DFT results

Crystal	Symmetry	Functional	Lowest optical phonon at the zone centre (negative if imaginary) [cm⁻¹]
AgGaNi2	I4/mmm	HSE06	137.8